Simulation summary

Within r2SCAN shifted to the HSE06 gap, Tl2PaTaO6 in Fm-3m, cubic is found to have an energy at which direct absorption first reaches 10 per micrometre of 4.03 eV, a direct absorption coefficient at 589 nm of 0.00 per μm and an ideal solar cell efficiency η (thickness L = 0.5 μm, direct absorption) of 1.2 %.

Within r2SCAN shifted to the HSE06 gap, Fr2AgAlF6 in Fm-3m, cubic is found to have an energy at which direct absorption first reaches 10 per micrometre of 7.41 eV, a direct absorption coefficient at 589 nm of 0.00 per μm and an ideal solar cell efficiency η (thickness L = 0.5 μm, direct absorption) of 0.0 %.

Within r2SCAN+rVV10 shifted to the HSE06 gap, Fr2KGaCl6 in Fm-3m is found to have an energy at which direct absorption first reaches 10 per micrometre of 5.89 eV, a direct absorption coefficient at 589 nm of 0.00 per μm and an ideal solar cell efficiency η (thickness L = 0.5 μm, direct absorption) of 0.0 %.

Within r2SCAN shifted to the HSE06 gap, NaBa4Sb3O12 in Im-3m is found to have an energy at which direct absorption first reaches 10 per micrometre of 5.08 eV, a direct absorption coefficient at 589 nm of 0.00 per μm and an ideal solar cell efficiency η (thickness L = 0.5 μm, direct absorption) of 0.0 %.

Within r2SCAN+rVV10 shifted to the HSE06 gap, Cs2GaNpCl6 in Fm-3m, cubic is found to have an energy at which direct absorption first reaches 10 per micrometre of 4.54 eV, a direct absorption coefficient at 589 nm of 0.00 per μm and an ideal solar cell efficiency η (thickness L = 0.5 μm, direct absorption) of 0.4 %.

NaBa2PuO6 in Fm-3m was studied in r2SCAN shifted to the HSE06 gap, where its energy at which direct absorption first reaches 10 per micrometre equals 3.61 eV, its direct absorption coefficient at 589 nm equals 0.00 per μm and its ideal solar cell efficiency η (thickness L = 0.5 μm, direct absorption) equals 1.2 %.

Within r2SCAN+rVV10 shifted to the HSE06 gap, H in Pa-3 is found to have an energy at which direct absorption first reaches 10 per micrometre of 11.51 eV, a direct absorption coefficient at 589 nm of 0.00 per μm and an ideal solar cell efficiency η (thickness L = 0.5 μm, direct absorption) of 0.0 %.

cubic perovskite CsVF3 was studied in r2SCAN+U shifted to the HSE06 gap, where its energy at which direct absorption first reaches 10 per micrometre equals 6.20 eV, its direct absorption coefficient at 589 nm equals 0.00 per μm and its ideal solar cell efficiency η (thickness L = 0.5 μm, direct absorption) equals 0.0 %.